DFT results

At the r2SCAN with HSE06 band edges level, F on O's site in Ga3AlO6 (space group R-3) (site 18f at 0.01 0.7 0.12, in the growth that favours it most) shows a defect formation energy ΔH_D,q (q = +1, E_F = E_V) of -2.98 eV and a defect formation energy ΔH_D,q (q = 0, E_F = E_V) of 2.28 eV. At the HSE06 level, the (001) surface of Ca3Al2As4 (space group C2/c) (ending in half a plane of Ca over Al, from the bulk band edges) shows a conduction band minimum below the vacuum level of 2.2 eV.